DFT results

a-SiO2 (4.1 OH/nm²), reaction O-[C3H9Si]* + HfCp(NMe2)3 → O-Hf(C5H5)(NMe2)2* + [C3H9Si]NMe2 (HfCp(NMe2)3 = (cyclopentadienyl)tris(dimethylamido)hafnium) at a full inhibitor layer of (dimethylamino)trimethylsilane (bound by SiMe3(NMe2) + H* → SiC3H9* + C2H7N; 2.8 per nm²), A = 1.45 nm² per cell; optB88-vdW//r2SCAN+rVV10 (remark: not checked against measurements; one patch of a glass that a learned potential made; the slab has a lower form); reaction energy (from the separated reactants to the adsorbed products): -0.45 eV; reaction energy (from the separated reactants to the separated products): -0.25 eV
the reaction CH2CH2I* + O* → CH2ICH* + OH* on Mo(110); harmonic transition-state theory on RPBE//rev-vdW-DF2 (remark: only an estimate, as no saddle converged; a reactant or product has no intact minimum); log10 of the forward rate constant in s⁻¹ (200 °C, per site at unit coverages): 5.7; log10 of the forward rate constant in s⁻¹ (300 °C, per site at unit coverages): 6.8; log10 of the forward rate constant in s⁻¹ (400 °C, per site at unit coverages): 7.6
the reaction Cu(cyclo[CCH2CH2CHCHCH2CH2CH])* → Cu* + cyclo[CCH2CH2CHCHCH2CH2CH]* on Al-terminated θ-CuAl2(001); optB88-vdW//rev-vdW-DF2 (remark: this method puts whole depositions too far uphill; the surface itself rearranges); reaction energy (each species adsorbed separately): -0.10 eV
wolfram [Im-3m, #229], interstitial fluorine atom at a ⟨100⟩-type edge dislocation, slip vector ⟨100⟩ on (011), line sense along ⟨011⟩, one defect per 8.9 Å of dislocation length; RPBE on PBEsol geometries (remark: the same calculation in r2SCAN missed its lab check); binding energy to the dislocation (positive if they attract): 4.88 eV
polar orthorhombic (Pca21) ZrO2 with Mg on 3.12% of the cation sites and compensating vacancies on 1.56% of the O sites, ε = +1% (biaxial), (111) film, Zr31MgO63 SQS supercell, uniform P reversal, spacer and polar layers trading places; r2SCAN+rVV10 (remark: not checked against measurements); switching barrier: 38.0 meV per formula unit; energy of the reversed state relative to the start, with the dopants left in place: 16.2 meV per formula unit; spontaneous polarization (half the charge switched along c): 47.4 μC/cm²; spontaneous polarization (normal to the film): 27.3 μC/cm²
HF2⁻-induced Si–C bond scission in Si(OSiH3)(OH)2–CH3 (low-k OSG cluster model) in aqueous solution, 3 additional explicit H₂O, etchant at 1 mol L⁻¹, associative reaction path; r2SCAN-D4/SMD//B3LYP-D4 (remark: this method missed its lab check; the change with temperature is unreliable); log10 of the Eyring rate per bond in s⁻¹ (80 °C, 1 mol/L of etchant): -9.3
amorphous In-Ga-Zn oxide (In:Ga:Zn = 3:1:1), O atom (bonded to 2 In and 1 Ga; to 2 In, 1 Ga and 1 Zn without the defect; 2.44 Å from the defect) at interstitial H (charge +1; as a hydroxyl; nearest metals In at 2.4 Å, In at 2.5 Å, In at 2.6 Å, Ga at 3.1 Å and In at 3.1 Å); LAK on r2SCAN geometries (remark: such values missed their lab check; a learned potential made the glass); quadrupole coupling C_Q of ¹⁷O: 3.16 MHz
4H-SiC(0001):H (one H on every first-layer Si), Cl atom (in Cl3Hf; bonded to Hf; Cl-Hf 2.33 Å) of the adsorbed product of the step Si-H* + HfCl4 → Si-HfCl3* + HCl, adsorbate coverage of 1.02 per nm²; HSE06 ΔSCF on r2SCAN+rVV10 geometries (remark: its lab check passed, but had no case like this; the product may have lower forms); core-level Cl 2p3/2 binding energy (from the vacuum level of the adsorbate-free surface, calibrated to one measured line): 204.07 eV